First-principles data

Task: estimate the PBE+D3(BJ) result for trigonal MoReS$_{4}$ in No. 164.
Answer: formation energy per atom -0.71 eV atom⁻¹

Q: What does PET-OMat-S (machine-learned potential) give for hexagonal MgPtY in No. 189?
A: The lowest optical phonon frequency at Γ (imaginary shown as negative) is 73.85 cm^-1.